formula	symmetry	system	theory	cell length a [angstrom]	c [angstrom]	average nearest-neighbor distance at the 6-coordinate dopant site [angstrom]	ΔV/V (per-atom volumes) [%]
TiSnS4	P3m1, #156	Ta_Ti defect, 1-in-4 replacement	PBE+D3(BJ)	3.520	11.56	2.472	0.133